Compound  Symmetry  System  Method  Remark  Result
Fe9Sn  P4/mmm  -  r²SCAN  the magnetic order is undecided  maximum local magnetic moment 2.91 μ_B; magnetic polarization J 2.20 T; absolute value of the spin polarization at E$_{F}$ 50 %; FM stabilisation energy against the most favourable competing order 2 meV per magnetic atom
VWN$_{3}$  #26  -  r²SCAN  -  theoretical density 9.29 g/cm³; cohesive energy E$_{c}$ 5.96 eV atom⁻¹; DOS at the Fermi level 0.077 per eV per atom
Mn$_{2}$ZnGa  #123  -  r²SCAN  -  net spin moment 0.00 μB per atom
Ca2Mg4NiSe7  R-3m  -  r²SCAN  -  theoretical density 4.37 g/cm³; formation energy ΔE$_{cp}$ relative to the most competing phases 67 meV/atom; cohesive energy E$_{c}$ 3.87 eV atom⁻¹
RuRe$_{2}$O$_{6}$  #60  -  r²SCAN  the magnetic order is undecided  net spin moment 0.06 μB per atom
SrLaCuN$_{2}$  #164  -  r²SCAN  -  ΔE$_{f}$ -0.84 eV atom⁻¹
NaMn$_{3}$V$_{4}$O$_{12}$  #204  -  r2SCAN+U  -  volume per atom 9.9 Å³/atom
IrMo$_{3}$Te$_{5}$  #2  -  r2SCAN+rVV10  -  volume per atom 27.3 Å³/atom
In$_{3}$MoO$_{6}$  #1  -  spin-polarised G0W0@HSE06 (with r2SCAN+U's spin-orbit coupling added)  -  exchange splitting of the conduction band minimum from G0W0 on top of HSE06 including spin-orbit coupling 0.00 eV; fundamental gap from one-shot GW on top of HSE06 including spin–orbit effects 1.41 eV; E(lowest empty d) − E$_{CBM}$ (G₀W₀/HSE06 + SOC) 2.88 eV
LiCrO$_{2}$ (lithium chromium oxide)  #15  -  r2SCAN+U  -  theoretical density 4.42 g/cm³; formation energy ΔE$_{cp}$ relative to the most competing phases 47 meV/atom
Ti$_{4}$MnIn$_{2}$Al  #123  (113) facet  r²SCAN  -  WF 4.22 eV
CrNbVO$_{6}$  #102  -  r2SCAN+U  -  theoretical density 5.13 g/cm³; formation energy ΔE$_{cp}$ relative to the most competing phases 7 meV/atom
AlGe$_{3}$N$_{5}$  #12  -  r²SCAN  -  volume per atom 11.9 Å³/atom
ZrO2  P42/nmc  -  G0W0@r2SCAN, before the exciton  -  calculated G0W0 band gap without excitonic effects 6.10 eV
TiNbSn$_{2}$  #191  -  r²SCAN  the magnetic order is undecided  maximum local magnetic moment 0.77 μ_B; magnetic polarization J 0.12 T; absolute value of the spin polarization at E$_{F}$ 11 %; FM stabilisation energy against the most favourable competing order 0.0 meV per magnetic atom
Sc$_{16}$RuGa$_{6}$Al$_{9}$  #225  -  r²SCAN  -  ΔE$_{f}$ -0.55 eV atom⁻¹
Ta$_{3}$Sb$_{4}$  #12  -  r2SCAN+rVV10  -  theoretical density 11.10 g/cm³; formation energy ΔE$_{cp}$ relative to the most competing phases 100 meV/atom; cohesive energy E$_{c}$ 5.28 eV atom⁻¹; DOS at the Fermi level 0.38 per eV per atom
BaCaSb$_{2}$Te$_{5}$  #63  without spin polarization  r²SCAN  -  theoretical density 5.52 g/cm³; cohesive energy E$_{c}$ 3.18 eV atom⁻¹
PtHg  #123  (101) facet  r²SCAN  -  WF 4.91 eV
CsFeO2  Pbcm  -  r2SCAN+U  -  net spin moment 0.00 μB per atom
Ti11MnO4  P63/mmc  -  r²SCAN  -  theoretical density 5.04 g/cm³; formation energy ΔE$_{cp}$ relative to the most competing phases 103 meV/atom; cohesive energy E$_{c}$ 5.55 eV atom⁻¹; DOS at the Fermi level 0.56 per eV per atom
ThGe  #225  -  r2SCAN+rVV10  -  net spin moment 0.00 μB per atom
HoNiPb$_{5}$  #11  -  r²SCAN  -  theoretical density 11.18 g/cm³; formation energy ΔE$_{cp}$ relative to the most competing phases 131 meV/atom; DOS at the Fermi level 0.50 per eV per atom
LiZnP  F-43m  -  r²SCAN  -  r2SCAN-calculated ε$_{inf}$ 8.77